DFT results

Formula & Space group & Case & Functional & Result \\
\hline
PtSi2As2 & P21/c & - & r²SCAN+rVV10 & average volume per atom 18.2 Å³ per atom \\
antiperovskite Mn$_3$NPt & Pm$\bar{3}$m, No. 221 & - & r2SCAN meta-GGA & magnetization M 0.00 Bohr magnetons per atom \\
orthorhombic BaNiS$_3$V & Cmcm, No. 63 & without spin polarization & r2SCAN meta-GGA & formation energy from the elements -1.26 eV/atom \\
rhombohedral BH$_7$Mg$_2$ & R$\bar{3}$m, No. 166 & - & r2SCAN meta-GGA & average volume per atom 9.0 Å³ per atom \\